Calculated properties

We ran rev-vdW-DF2 on CH2CH(CH2)O* → CH2CH(CH)O* + H* on Ir(211) (remark: this method missed its lab check) and found that its ETS − EIS, with the adsorbed reactant as initial state is 0.78 eV.